When amorphous silicon phosphorus barium oxide (P/(Si+P+Ba) = 0.29, Ba/(Si+P+Ba) = 0.17) is calculated with r²SCAN+rVV10 (remark: a learned potential made the glass), the density is 2.97 g/cm³.

We ran r²SCAN+rVV10 on amorphous germanium silicon aluminum oxide (Si/(Ge+Si+Al) = 0.17, Al/(Ge+Si+Al) = 0.15) (remark: a learned potential made the glass) and found that its density is 3.252 g/cm³, its Young's modulus is 49.299 GPa, its mean coordination of the cations is 4.020, its mean bond length is 1.728 Å and its formation energy is -2.092 eV/atom.

When Zr-Ir-Si glass (27 at.% Ir and 6 at.% Si, balance Zr) is calculated with DFT (r2SCAN) (remark: a learned potential made the glass), the density is 9.387 g/cm³, the mean coordination is 12.25, the mean bond length is 3.067 Å and the formation energy is -0.592 eV/atom.

We ran r²SCAN+rVV10 on amorphous Si71B23P6 oxide (remark: a learned potential made the glass) and found that its density is 2.139 g/cm³, its Young's modulus is 50.261 GPa, its mean coordination of the cations is 3.768, its mean bond length is 1.568 Å and its formation energy is -2.831 eV/atom.

When Zr-Si glass (38 at.% Si, balance Zr) is calculated with DFT (r2SCAN) (remark: a learned potential made the glass), the density is 5.688 g/cm³, the mean coordination is 11.823, the mean bond length is 3.047 Å and the formation energy is -0.603 eV/atom.

We ran r²SCAN+rVV10 on amorphous Se-Ag-Ga (14 at.% Ag and 6 at.% Ga, balance Se) (remark: a learned potential made the glass) and found that its density is 5.131 g/cm³, its Young's modulus is 21.419 GPa, its mean coordination is 2.920, its mean bond length is 2.514 Å and its formation energy is -0.023 eV/atom.

We ran r²SCAN+rVV10 on amorphous aluminum niobium oxide (Nb/(Al+Nb) = 0.29) (remark: a learned potential made the glass) and found that its density is 3.84 g/cm³.

We ran r²SCAN+rVV10 on an amorphous solid of 30.0% Li2O, 70.0% GeO2 by moles (remark: a learned potential made the glass) and found that its density is 3.74 g/cm³.

When Zr-Fe glass (24 at.% Fe, balance Zr) is calculated with DFT (r2SCAN) (remark: a learned potential made the glass), the density is 6.77 g/cm³.

When amorphous tantalum zinc silicon oxide (Zn/(Ta+Zn+Si) = 0.27, Si/(Ta+Zn+Si) = 0.06) is calculated with r²SCAN+rVV10 (remark: a learned potential made the glass), the density is 7.013 g/cm³, the Young's modulus is 90.257 GPa, the mean coordination of the cations is 5.274, the mean bond length is 1.961 Å and the formation energy is -2.772 eV/atom.

We ran DFT (r2SCAN) on Fe₇B₃ glass (remark: a learned potential made the glass) and found that its density is 7.148 g/cm³, its mean coordination is 11.985, its mean bond length is 2.412 Å and its formation energy is -0.021 eV/atom.

We ran a learned potential on amorphous As-Se-Ge (43 at.% Se and 8 at.% Ge, balance As) and found that its density is 4.291 g/cm³, its number density is 33.784 atoms/nm³ and its mean coordination is 2.662.

We ran r²SCAN+rVV10 on amorphous Sn54Ge23In23 oxide (remark: a learned potential made the glass) and found that its density is 6.120 g/cm³, its Young's modulus is 104.234 GPa, its mean coordination of the cations is 5.502, its mean bond length is 2.038 Å and its formation energy is -1.737 eV/atom.

We ran r²SCAN+rVV10 on amorphous Te-As-Ge (25 at.% As and 24 at.% Ge, balance Te) (remark: a learned potential made the glass) and found that its density is 5.29 g/cm³.

When amorphous Zn58Ga33In9 oxide is calculated with r²SCAN+rVV10 (remark: a learned potential made the glass), the density is 5.547 g/cm³, the Young's modulus is 91.846 GPa, the mean coordination of the cations is 4.376, the mean bond length is 1.969 Å and the formation energy is -1.735 eV/atom.

We ran r²SCAN+rVV10 on amorphous Si88B12 oxynitride with 79% N (remark: a learned potential made the glass) and found that its density is 2.948 g/cm³, its Young's modulus is 234.155 GPa, its mean coordination of the cations is 3.919, its mean bond length is 1.697 Å and its formation energy is -1.376 eV/atom.